Simulation summary

Compound	Space group	System	Functional	Remark	Work function [eV]
scandium nickel silicide (ScNiSi3)	Cmmm	(1 0 0) facet, 7.6 Å film	r2SCAN meta-GGA	-	4.66
AsCa2PSn2	-	film with its surfaces parallel to the (110) planes, about 12 Å thick, with Y for the outermost Ca	HSE06 hybrid DFT	-	3.70
CaY2Ru intermetallic	P4/mmm	(1 1 0) facet, 4.8 Å film	rev-vdW-DF2	-	3.19
platinum niobium sulfide (PtNb2S6)	-	neutral sulfur vacancy defect (VS) (site 1 of 3) in a sheet, 27-atom cell	HSE03	doubtful	5.52